amorphous InGaZnO4 of low density (4.75 g/cm³), O atom (bonded to 2 Ga and 1 Zn; 2.91 Å from the defect) at an O vacancy holding one H (charge -1; as H on metal; the missing O was bonded to 2 In and 1 Ga; nearest metals Ga at 1.7 Å, In at 1.9 Å, Ga at 3.3 Å, Zn at 3.6 Å and In at 3.7 Å) by LAK on r²SCAN geometries (remark: such values missed their lab check; a learned potential made the glass; it may ionize in a larger cell; metals trap two of the electrons, and in HSE06 such forms are almost never as stable as charge +1; the sign means little, as η is near 1) => electric quadrupole coupling constant C_Q of the O-17 nucleus -4.48 MHz
amorphous oxide of In and Ga in the atomic ratio 1:2, O atom (bonded to 3 In and 1 Ga at 1.94 to 2.36 Å), no defects, quench #1 by HSE06 on r²SCAN geometries (remark: such values missed their lab check; a learned potential made the glass; the sign means little, as η is near 1) => electric quadrupole coupling constant C_Q of the O-17 nucleus -2.93 MHz
a-In–Ga–Zn–O with cation ratio In:Ga:Zn = 2:2:1, O atom (bonded to 1 In, 1 Ga and 1 Zn; to 1 In, 1 Ga and 2 Zn without the defect; 3.08 Å from the defect) at interstitial H (charge -1; as H on metal; nearest metals Ga at 1.6 Å, Ga at 2.4 Å, Zn at 2.5 Å, Zn at 3.0 Å and In at 3.5 Å) by HSE06 on r²SCAN geometries (remark: such values missed their lab check; a learned potential made the glass; usually not the lowest form at this charge; includes a lasting rearrangement of the glass) => electric quadrupole coupling constant C_Q of the O-17 nucleus 5.26 MHz
amorphous oxide of In and Ga in the atomic ratio 3:1, O atom (bonded to 1 In and 2 Ga; 2.74 Å from the defect) at an O vacancy holding one H (charge -1; as H on metal; the missing O was bonded to 1 In and 2 Ga; nearest metals Ga at 1.8 Å, In at 2.0 Å, Ga at 2.7 Å, Ga at 3.0 Å and Ga at 3.5 Å) by DFT (r2SCAN) (remark: such values missed their lab check; a learned potential made the glass; it may ionize in a larger cell; metals trap two of the electrons, and in HSE06 such forms are almost never as stable as charge +1) => electric quadrupole coupling constant C_Q of the O-17 nucleus 5.89 MHz, asymmetry parameter η of the electric field gradient tensor 0.47